First-principles data

1. ordered WS0.25Se1.75 (P3m1), neutral tungsten-site vacancy (V_W) (site 2 of 4), 36-atom cell, from the pure elements: LDA (remark: doubtful: it includes the strain energy of another functional's geometry) E_form 4.91 eV
2. HfSSe (P3m1), neutral sulfur on the selenium site (S_Se), under +1% of biaxial strain in the (0001) plane, 27-atom cell, from the pure elements: PBE+D3(BJ) E_form -0.51 eV